Simulation summary

r2SCAN+SOC run on AlMgZn (Imma, no. 74) finished: V/N = 17.3 Å3/atom
DFT (r2SCAN) run on BrF2Rb (P63/mmc, no. 194), ε_biax = +1% in the (0001) plane finished: energy difference ΔE with respect to the unstrained lattice = 0.307 meV per atom, average in-plane stress (σxx + σyy)/2 (tensile > 0) = 0.182 GPa
hybrid DFT (HSE06) run on CaGe (Cmcm, no. 63), (001) biaxial strain, ε∥ = +3%, ε⊥ = 0 finished: computed band gap = 0.00 eV
hybrid DFT (HSE06) run on NiPdAg2O4 (P2/m) finished: computed smallest direct gap = 1.480 eV